monoclinic GaV3O9 in P21/m / HSE / HSE06 minimum same-k energy spacing from the lowest conduction band to the next near the conduction band minimum (up to 5 eV): 0.24 eV
rhombohedral MgZrO3 in R3c / HSE / HSE06 minimum same-k energy spacing from the lowest conduction band to the next near the conduction band minimum (up to 5 eV): 0.03 eV
thoreaulite (SnTa2O6) / HSE / HSE06 minimum same-k energy spacing from the lowest conduction band to the next near the conduction band minimum (up to 5 eV): 0.15 eV
Gd3GaO6 in Cmc21, carriers: electrons / HSE (remark: without spin-orbit coupling) / HSE06 minimum same-k energy spacing from the lowest conduction band to the next near the conduction band minimum (up to 5 eV): 0.96 eV
geikielite (MgTiO3) in R-3 / HSE / HSE06 minimum same-k energy spacing from the lowest conduction band to the next near the conduction band minimum (up to 5 eV): 0.02 eV
epsilon-Ag2V4O11 / HSE / HSE06 minimum same-k energy spacing from the lowest conduction band to the next near the conduction band minimum (up to 5 eV): 1.14 eV